r²SCAN+rVV10 gives CsLuP2S6 in P-1 a valence-band separation E_v1 − E_v2 of 0.07 eV.
r²SCAN+rVV10 predicts that Au3NbTe2Se2 in Cmm2 has a valence-band separation E_v1 − E_v2 of 0.00 eV.
r²SCAN+rVV10 predicts that RbNaGa2Cl8 in R-3 has a valence-band separation E_v1 − E_v2 of 0.00 eV.
r²SCAN+rVV10 predicts that RbNaZrS3 in C2/c has a valence-band separation E_v1 − E_v2 of 0.06 eV.
r²SCAN predicts that RbCu3S2 in C2/m has a valence-band separation E_v1 − E_v2 of 0.03 eV.
r²SCAN gives SrSnF6 in R-3m a valence-band separation E_v1 − E_v2 of 0.48 eV.
r²SCAN predicts that Li2HfTiRh2Ge2 in P-4m2 has a valence-band separation E_v1 − E_v2 of 0.03 eV.
r²SCAN+rVV10 predicts that BaP2 in P21/c has a valence-band separation E_v1 − E_v2 of 0.04 eV.
r²SCAN+rVV10 predicts that BaAu2GeTe2S2 in C2 has a valence-band separation E_v1 − E_v2 of 0.70 eV.
r²SCAN+rVV10 gives Ca5Sn3S11 in P-1 a valence-band separation E_v1 − E_v2 of 0.01 eV.
r²SCAN predicts that CuNb(PO4)2 in P21/m has a valence-band separation E_v1 − E_v2 of 0.00 eV.
r²SCAN+rVV10 predicts that CsBeP in C2/m has a valence-band separation E_v1 − E_v2 of 0.18 eV.